Relaxed structures from a DFT study of Ni on Si's site at the perfect 60° dislocation in Si (Fd-3m)

They can include metastable forms and reference structures, such as a clean host or a free molecule. Learned potentials proposed many of the starting structures, and made any amorphous part.

The defect in the dipole's cell (NiSi575, charge +2), relaxed in r2SCAN:
576
Lattice="18.2425 -18.9558 -1.0481 21.6862 18.9558 0.6063 0 0 15.3992" pbc="T T T"
Si 17.633 -2.753 -0.059
Si 23.832 -0.392 -0.14
Si 25.968 0.463 -0.12
Si 19.804 -16.204 0.003
Si 15.461 -15.438 0.047
Si 22.093 -15.404 0.017
Si 20.052 -6.719 0.049
Si 15.479 -3.589 0.001
Si 22.113 -3.553 -0.024
Si 24.324 -2.729 0.003
Si 15.627 -13.085 0.12
Si 22.267 -13.035 0.066
Si 17.834 -12.254 0.077
Si 24.543 -12.271 0.111
Si 17.888 -9.892 0.098
Si 24.593 -9.875 0.11
Si 20.1 -9.085 0.077
Si 13.504 -6.824 0.134
Si 26.845 -6.648 0.131
Si 15.647 -5.942 0.077
Si 22.265 -5.921 0.053
Si 11.3 -3.167 0.134
Si 13.547 -9.141 0.158
Si 26.85 -9.075 0.173
Si 29.098 -5.76 0.197
Si 29.101 -3.306 0.158
Si 11.349 -9.869 0.322
Si 10.893 -0.92 0.327
Si 31.535 -2.64 0.351
Si 9.131 -6.135 0.466
Si 38.782 -0.427 0.511
Si 32.197 -0.326 0.46
Si 34.476 0.393 0.518
Si 6.915 -6.774 0.589
Si 9.147 -3.852 0.586
Si 34.927 2.728 0.706
Si 4.995 -2.745 0.751
Si 30.819 3.861 0.793
Si 33.046 6.786 0.843
Si 5.431 -0.409 0.963
Si 7.706 0.314 1.034
Si 1.133 0.407 0.969
Si 30.842 6.144 0.962
Si 8.395 2.623 1.131
Si 28.599 9.881 1.109
Si 28.995 1.098 1.291
Si 10.843 3.292 1.345
Si 10.842 5.744 1.3
Si 26.474 6.799 1.329
Si 13.089 9.058 1.322
Si 26.416 9.122 1.31
Si 24.309 13.057 1.346
Si 28.647 3.422 1.439
Si 17.687 5.911 1.447
Si 24.329 5.927 1.412
Si 13.097 6.633 1.368
Si 19.901 6.704 1.447
Si 19.843 9.068 1.408
Si 15.346 9.858 1.381
Si 22.056 9.871 1.381
Si 22.101 12.232 1.396
Si 15.392 12.253 1.376
Si 17.666 13.017 1.414
Si 24.465 15.411 1.419
Si 15.636 2.728 1.509
Si 17.85 3.545 1.539
Si 17.83 15.386 1.463
Si 20.115 16.184 1.472
Si 22.436 2.769 1.622
Si 24.629 3.594 1.632
Si 13.978 -0.451 1.675
Si 16.12 0.39 1.674
Si 20.558 -0.4 1.752
Si 27.206 -0.255 1.823
Si 22.741 0.416 1.781
Si 18.732 -15.403 1.939
Si 18.763 -3.56 1.882
Si 14.377 -2.801 1.918
Si 20.952 -2.75 1.879
Si 16.489 -16.239 1.963
Si 18.921 -13.041 1.994
Si 21.162 -12.238 1.991
Si 21.22 -9.868 2.003
Si 16.795 -9.096 2.027
Si 23.459 -9.076 2.024
Si 16.741 -6.741 2.004
Si 23.427 -6.692 1.99
Si 18.927 -5.923 1.965
Si 25.664 -5.871 2.032
Si 12.361 -3.904 2.041
Si 25.561 -3.48 1.957
Si 27.806 -2.581 2.018
Si 14.569 -12.261 2.051
Si 14.61 -9.923 2.083
Si 27.974 -9.923 2.116
Si 30.229 -6.624 2.145
Si 12.435 -6.186 2.109
Si 32.519 -5.884 2.248
Si 10.233 -9.163 2.279
Si 32.636 -3.497 2.285
Si 34.981 -2.764 2.346
Si 31.144 0.727 2.274
Si 10.229 -6.864 2.353
Si 35.476 -0.429 2.441
Si 5.868 -5.965 2.539
Si 8.13 -2.946 2.543
Si 37.748 0.377 2.452
Si 5.944 -3.639 2.648
Si 33.942 3.625 2.643
Si 31.745 2.945 2.671
Si 10.846 -0.89 2.773
Si 34.049 5.951 2.751
Si 2.185 -0.401 2.894
Si 4.471 0.405 2.93
Si 29.708 6.842 2.908
Si 8.567 -0.664 2.955
Si 4.944 2.743 2.99
Si 29.692 9.14 3
Si 7.293 3.466 3.058
Si 27.643 5.791 3.096
Si 7.417 5.857 3.092
Si 9.708 6.598 3.201
Si 11.964 9.899 3.228
Si 25.324 9.912 3.223
Si 12.153 2.627 3.326
Si 14.291 5.876 3.315
Si 23.212 6.714 3.33
Si 16.486 9.068 3.316
Si 23.146 9.069 3.299
Si 18.726 9.854 3.331
Si 18.776 12.224 3.337
Si 25.354 12.243 3.26
Si 21.017 13.023 3.329
Si 14.405 3.494 3.395
Si 21.024 5.91 3.378
Si 16.528 6.688 3.356
Si 21.192 15.385 3.388
Si 23.436 16.214 3.368
Si 12.693 0.309 3.503
Si 19.021 2.747 3.483
Si 21.213 3.551 3.479
Si 17.226 -0.422 3.64
Si 19.394 0.398 3.644
Si 25.957 2.918 3.577
Ni 28.094 3.638 3.572
Si 23.96 -0.359 3.722
Si 15.483 -3.604 3.845
Si 22.126 -3.539 3.823
Si 11.218 -2.993 3.847
Si 17.635 -2.767 3.795
Si 26.131 0.535 3.759
Si 19.805 -16.201 3.852
Si 15.422 -15.436 3.894
Si 22.09 -15.397 3.865
Si 22.266 -13.031 3.915
Si 17.83 -12.256 3.925
Si 17.887 -9.892 3.946
Si 20.101 -9.083 3.925
Si 20.056 -6.714 3.894
Si 15.635 -5.962 3.932
Si 22.272 -5.913 3.9
Si 24.348 -2.718 3.854
Si 15.618 -13.081 3.96
Si 24.541 -12.268 3.957
Si 24.591 -9.875 3.957
Si 13.524 -9.197 4.036
Si 26.848 -9.078 4.02
Si 13.504 -6.882 4.038
Si 26.84 -6.653 3.978
Si 29.089 -5.766 4.041
Si 29.08 -3.315 3.996
Si 11.313 -9.926 4.174
Si 31.498 -2.642 4.189
Si 32.023 -0.3 4.212
Si 9.135 -6.1 4.303
Si 34.37 0.409 4.327
Si 6.921 -6.77 4.433
Si 9.136 -3.802 4.411
Si 38.795 -0.433 4.361
Si 30.444 3.781 4.465
Si 5.019 -2.747 4.617
Si 34.868 2.74 4.551
Si 32.971 6.717 4.704
Si 1.123 0.412 4.81
Si 30.748 6.056 4.803
Si 5.532 -0.421 4.853
Si 7.875 0.293 4.972
Si 8.431 2.629 4.992
Si 26.492 6.707 5.017
Si 28.602 9.876 4.954
Si 26.43 9.057 5.08
Si 10.859 3.3 5.203
Si 10.848 5.749 5.154
Si 24.325 5.91 5.245
Si 13.101 6.635 5.218
Si 13.09 9.059 5.173
Si 15.347 9.857 5.231
Si 22.057 9.869 5.228
Si 15.393 12.25 5.228
Si 22.103 12.232 5.246
Si 24.315 13.054 5.202
Si 24.526 3.56 5.348
Si 17.683 5.906 5.295
Si 19.899 6.7 5.294
Si 19.843 9.067 5.258
Si 17.667 13.012 5.263
Si 17.834 15.378 5.311
Si 24.479 15.411 5.28
Si 20.116 16.18 5.319
Si 15.624 2.726 5.354
Si 22.36 2.742 5.404
Si 17.846 3.537 5.382
Si 13.846 -0.499 5.497
Si 16.016 0.377 5.507
Si 28.517 2.781 5.548
Si 20.557 -0.416 5.578
Si 22.724 0.398 5.583
Si 18.761 -3.573 5.732
Si 20.948 -2.764 5.726
Si 27.222 -0.362 5.741
Si 16.477 -16.236 5.797
Si 18.726 -15.409 5.784
Si 18.915 -13.047 5.843
Si 21.157 -12.245 5.842
Si 23.414 -6.71 5.839
Si 18.929 -5.933 5.814
Si 12.286 -3.739 5.803
Si 25.537 -3.522 5.812
Si 14.376 -2.808 5.754
Si 14.565 -12.285 5.9
Si 14.614 -9.957 5.939
Si 21.213 -9.876 5.852
Si 16.79 -9.103 5.875
Si 23.452 -9.09 5.873
Si 16.743 -6.746 5.853
Si 12.383 -6.065 5.924
Si 25.649 -5.902 5.884
Si 27.785 -2.67 5.885
Si 27.975 -9.918 5.966
Si 30.228 -6.615 5.994
Si 10.232 -9.153 6.124
Si 32.517 -5.873 6.092
Si 32.636 -3.48 6.122
Si 10.217 -6.851 6.193
Si 34.982 -2.76 6.185
Si 35.445 -0.42 6.242
Si 31.334 0.648 6.227
Si 37.733 0.379 6.278
Si 5.886 -5.965 6.391
Si 8.191 -2.949 6.416
Si 31.535 2.98 6.448
Si 33.8 3.636 6.448
Si 5.987 -3.635 6.509
Si 29.075 0.756 6.574
Si 34.037 5.946 6.6
Si 2.162 -0.396 6.724
Si 4.431 0.416 6.74
Si 4.944 2.748 6.831
Si 29.696 6.826 6.778
Si 8.768 -0.722 6.911
Si 7.294 3.481 6.898
Si 7.417 5.867 6.937
Si 29.695 9.129 6.851
Si 27.494 6.143 7.028
Si 9.709 6.605 7.049
Si 25.354 9.853 7.041
Si 23.155 9.069 7.142
Si 11.964 9.905 7.078
Si 25.378 12.206 7.09
Si 12.157 2.597 7.184
Si 14.403 3.485 7.247
Si 14.287 5.869 7.166
Si 21.032 5.905 7.22
Si 16.524 6.684 7.205
Si 23.222 6.716 7.169
Si 16.483 9.065 7.165
Si 18.722 9.852 7.179
Si 18.772 12.222 7.187
Si 21.012 13.02 7.177
Si 21.184 15.383 7.235
Si 23.421 16.22 7.208
Si 19.022 2.746 7.326
Si 25.528 2.758 7.329
Si 21.218 3.545 7.316
Si 27.533 3.876 7.301
Si 12.757 0.284 7.425
Si 17.224 -0.416 7.455
Si 19.406 0.396 7.472
Si 17.629 -2.761 7.636
Si 23.812 -0.421 7.557
Si 25.952 0.412 7.577
Si 19.806 -16.205 7.698
Si 15.392 -15.436 7.713
Si 22.094 -15.405 7.714
Si 20.044 -6.728 7.747
Si 15.474 -3.597 7.698
Si 22.101 -3.569 7.674
Si 24.312 -2.756 7.704
Si 15.611 -13.088 7.811
Si 22.268 -13.036 7.765
Si 17.823 -12.261 7.772
Si 24.544 -12.273 7.81
Si 17.88 -9.898 7.795
Si 24.592 -9.878 7.809
Si 20.093 -9.094 7.775
Si 13.495 -6.835 7.833
Si 26.842 -6.654 7.831
Si 15.64 -5.951 7.775
Si 22.257 -5.935 7.751
Si 11.298 -3.171 7.834
Si 13.531 -9.155 7.858
Si 26.849 -9.079 7.872
Si 29.096 -5.766 7.899
Si 29.092 -3.315 7.86
Si 11.33 -9.888 8.025
Si 31.532 -2.633 8.046
Si 10.893 -0.923 8.025
Si 32.22 -0.321 8.145
Si 9.129 -6.141 8.166
Si 38.78 -0.428 8.207
Si 34.482 0.397 8.207
Si 6.915 -6.791 8.29
Si 9.146 -3.857 8.286
Si 34.824 2.748 8.344
Si 4.996 -2.747 8.447
Si 30.739 3.828 8.541
Si 33.003 6.762 8.553
Si 5.432 -0.41 8.661
Si 7.707 0.314 8.732
Si 1.131 0.405 8.666
Si 30.788 6.112 8.675
Si 8.398 2.623 8.831
Si 28.597 9.859 8.814
Si 29.034 0.87 8.975
Si 10.847 3.293 9.045
Si 10.843 5.745 9
Si 26.439 6.809 9.009
Si 13.089 9.059 9.022
Si 26.398 9.126 8.994
Si 24.313 13.046 9.023
Si 17.686 5.91 9.141
Si 24.297 5.925 9.108
Si 13.099 6.633 9.068
Si 19.902 6.702 9.137
Si 19.845 9.067 9.102
Si 15.347 9.859 9.08
Si 22.058 9.868 9.071
Si 22.102 12.23 9.09
Si 15.39 12.255 9.075
Si 17.665 13.017 9.112
Si 24.467 15.404 9.107
Si 15.636 2.728 9.205
Si 28.634 3.123 9.153
Si 17.851 3.544 9.23
Si 24.454 3.573 9.243
Si 17.829 15.387 9.16
Si 20.115 16.182 9.17
Si 22.305 2.737 9.282
Si 13.979 -0.451 9.373
Si 20.538 -0.417 9.45
Si 16.121 0.39 9.371
Si 27.159 -0.323 9.537
Si 22.717 0.395 9.473
Si 16.463 -16.236 9.623
Si 18.715 -15.406 9.618
Si 18.753 -3.569 9.58
Si 14.377 -2.801 9.616
Si 20.942 -2.765 9.578
Si 18.916 -13.045 9.687
Si 14.564 -12.265 9.746
Si 21.157 -12.245 9.687
Si 21.214 -9.875 9.7
Si 16.791 -9.101 9.724
Si 23.453 -9.088 9.723
Si 16.735 -6.745 9.702
Si 23.416 -6.708 9.689
Si 18.922 -5.931 9.663
Si 25.651 -5.895 9.733
Si 12.362 -3.903 9.74
Si 25.538 -3.513 9.661
Si 27.779 -2.63 9.728
Si 14.606 -9.927 9.78
Si 27.974 -9.923 9.817
Si 30.229 -6.624 9.847
Si 12.436 -6.185 9.809
Si 32.518 -5.88 9.947
Si 10.234 -9.161 9.986
Si 32.635 -3.491 9.982
Si 34.981 -2.761 10.042
Si 31.182 0.689 9.993
Si 10.23 -6.862 10.055
Si 35.475 -0.426 10.136
Si 37.745 0.376 10.147
Si 5.868 -5.964 10.236
Si 8.13 -2.945 10.241
Si 5.945 -3.638 10.344
Si 33.934 3.613 10.34
Si 31.736 2.932 10.402
Si 34.043 5.942 10.45
Si 10.848 -0.887 10.471
Si 2.184 -0.406 10.59
Si 4.47 0.404 10.627
Si 29.712 6.829 10.65
Si 8.569 -0.663 10.654
Si 4.944 2.742 10.688
Si 29.695 9.13 10.716
Si 7.294 3.466 10.757
Si 7.417 5.857 10.792
Si 27.546 6.049 10.924
Si 9.709 6.598 10.901
Si 11.964 9.899 10.929
Si 25.308 9.938 10.909
Si 25.347 12.261 10.948
Si 12.159 2.63 11.027
Si 14.294 5.877 11.014
Si 23.195 6.722 11.03
Si 16.488 9.068 11.014
Si 23.139 9.078 10.997
Si 18.729 9.852 11.029
Si 18.777 12.223 11.035
Si 21.019 13.021 11.026
Si 14.413 3.496 11.098
Si 27.634 3.73 11.143
Si 21.01 5.912 11.076
Si 16.532 6.687 11.055
Si 21.193 15.384 11.085
Si 23.438 16.206 11.061
Si 12.695 0.311 11.203
Si 19 2.747 11.188
Si 25.555 2.787 11.186
Si 21.185 3.554 11.187
Si 17.224 -0.42 11.341
Si 19.392 0.399 11.346
Si 23.922 -0.394 11.426
Si 19.792 -16.202 11.539
Si 15.485 -3.598 11.544
Si 22.109 -3.556 11.525
Si 11.222 -2.988 11.546
Si 17.637 -2.764 11.495
Si 26.089 0.482 11.461
Si 15.452 -15.438 11.577
Si 22.082 -15.399 11.558
Si 22.263 -13.032 11.613
Si 17.834 -12.257 11.62
Si 17.886 -9.893 11.644
Si 20.099 -9.088 11.624
Si 20.05 -6.72 11.594
Si 15.643 -5.953 11.631
Si 22.265 -5.925 11.6
Si 24.327 -2.743 11.557
Si 15.624 -13.082 11.652
Si 24.539 -12.27 11.657
Si 24.589 -9.877 11.657
Si 13.544 -9.18 11.737
Si 26.847 -9.08 11.722
Si 13.512 -6.869 11.738
Si 26.838 -6.655 11.68
Si 29.089 -5.768 11.745
Si 29.078 -3.319 11.704
Si 11.338 -9.903 11.88
Si 31.5 -2.648 11.895
Si 32.037 -0.31 11.943
Si 9.14 -6.089 12.004
Si 34.383 0.404 12.036
Si 6.926 -6.753 12.133
Si 9.14 -3.793 12.11
Si 38.791 -0.431 12.06
Si 34.913 2.728 12.23
Si 5.018 -2.745 12.313
Si 30.797 3.788 12.409
Si 33.013 6.746 12.41
Si 1.12 0.408 12.508
Si 30.799 6.084 12.536
Si 5.531 -0.419 12.551
Si 7.875 0.294 12.67
Si 8.43 2.629 12.692
Si 28.602 9.896 12.662
Si 26.418 6.877 12.796
Si 26.393 9.182 12.813
Si 10.861 3.3 12.903
Si 10.85 5.749 12.854
Si 13.103 6.635 12.919
Si 13.092 9.059 12.873
Si 15.349 9.857 12.93
Si 22.056 9.871 12.932
Si 22.102 12.234 12.947
Si 15.395 12.251 12.926
Si 24.313 13.057 12.904
Si 17.684 5.907 12.999
Si 24.3 5.941 12.953
Si 19.899 6.7 13.002
Si 19.843 9.067 12.96
Si 17.669 13.013 12.961
Si 17.834 15.381 13.008
Si 24.478 15.414 12.98
Si 20.116 16.18 13.017
Si 15.631 2.73 13.063
Si 22.316 2.755 13.13
Si 28.73 3.022 13.076
Si 17.856 3.54 13.101
Si 24.465 3.588 13.098
Si 13.848 -0.494 13.199
Si 16.019 0.381 13.21
Si 20.555 -0.411 13.282
Si 22.721 0.41 13.293
Si 18.761 -3.567 13.435
Si 20.949 -2.759 13.429
Si 16.489 -16.238 13.495
Si 18.733 -15.409 13.481
Si 18.917 -13.045 13.541
Si 21.158 -12.243 13.541
Si 23.42 -6.701 13.541
Si 18.934 -5.927 13.515
Si 12.291 -3.731 13.503
Si 25.548 -3.499 13.514
Si 14.381 -2.802 13.455
Si 27.255 -0.298 13.459
Si 14.597 -12.272 13.6
Si 14.631 -9.946 13.641
Si 21.215 -9.872 13.553
Si 16.803 -9.094 13.576
Si 23.455 -9.084 13.574
Si 16.748 -6.738 13.554
Si 12.391 -6.055 13.625
Si 25.656 -5.886 13.585
Si 27.798 -2.624 13.586
Si 27.974 -9.918 13.666
Si 30.23 -6.618 13.695
Si 10.245 -9.135 13.824
Si 32.519 -5.877 13.793
Si 32.638 -3.487 13.826
Si 10.225 -6.836 13.893
Si 34.983 -2.762 13.887
Si 35.447 -0.423 13.954
Si 37.735 0.378 13.983
Si 31.334 0.666 13.953
Si 5.883 -5.952 14.091
Si 8.191 -2.944 14.116
Si 5.987 -3.624 14.208
Si 29.065 0.959 14.209
Si 34.008 3.628 14.198
Si 31.827 2.945 14.263
Si 34.081 5.953 14.301
Si 2.161 -0.396 14.424
Si 4.429 0.416 14.439
Si 4.936 2.749 14.528
Si 29.714 6.857 14.486
Si 8.77 -0.718 14.611
Si 7.289 3.481 14.596
Si 7.415 5.867 14.637
Si 29.707 9.155 14.552
Si 27.495 6.218 14.719
Si 9.707 6.604 14.749
Si 11.965 9.903 14.778
Si 25.336 9.899 14.786
Si 25.369 12.239 14.813
Si 12.157 2.599 14.886
Si 27.592 3.948 14.863
Si 14.289 5.87 14.867
Si 21.032 5.911 14.933
Si 16.525 6.685 14.908
Si 23.217 6.723 14.89
Si 16.484 9.065 14.866
Si 23.151 9.077 14.853
Si 18.723 9.853 14.882
Si 18.773 12.223 14.887
Si 21.012 13.022 14.879
Si 21.184 15.385 14.936
Si 23.422 16.219 14.911
Si 25.594 2.819 15.033
Si 14.402 3.486 14.951
Si 12.757 0.286 15.127
Si 19.045 2.755 15.054
Si 21.249 3.555 15.07
Si 17.23 -0.41 15.159
Si 19.412 0.403 15.181
